Calculated properties

When Hf$_{2}$TiPt$_{9}$ in P$\bar{3}$m1 is calculated with r²SCAN+rVV10, the density of states within about 0.4 eV of the Fermi energy is 0.414 states/eV per atom.
When Pb$_{3}$Ge$_{4}$ in R$\bar{3}$m is calculated with BEEF-vdW, the density of states within about 0.4 eV of the Fermi energy is 0.186 states/eV per atom.
When Sc$_{4}$Pd$_{4}$AgAu$_{3}$ in Imm2 is calculated with r²SCAN, the density of states within about 0.4 eV of the Fermi energy is 0.499 states/eV per atom, the frequency of the highest optical mode at Γ in the computed cell is 240.1 cm⁻¹ and the E$_{mix}$ (ref. ScPdAg and ScPdAu, both I4mm) is -4.789 meV atom⁻¹.
When PdPtTe$_{2}$ in C2/m is calculated with r²SCAN, the density of states within about 0.4 eV of the Fermi energy is 0.490 states/eV per atom, the frequency of the highest optical mode at Γ in the computed cell is 157.5 cm⁻¹ and the E$_{mix}$ (ref. PdTe and PtTe, both P63/mmc) is -20.43 meV atom⁻¹.